RPBE ΔSCF on r²SCAN+rVV10 geometries run on bare Pd(111) slab, surface Pd atom (bonded to 2 H and 9 Pd; 0.1 Å above the adsorbate-free surface's top heavy atom) beside reacted AsH3 (split into As (on Pd) and 3 × H (on Pd)), θ = 0.95 nm⁻² (remark: its lab check passed, but had no case like this; other products may be lower) finished: Pd 3d5/2 BE (vs. E_F, one-point calibration to experiment) = 335.23 eV, Pd 3d5/2 CLS relative to the substrate component = 0.14 eV